Q: What does r2SCAN+SOC give for a (010) slab of orthorhombic calcium tin selenide Ca2SnSe4 in #55 (5.8 Å thick film) (remark: doubtful: it includes the strain energy of another functional's geometry)?
A: The surface energy is 0.64 J/m2.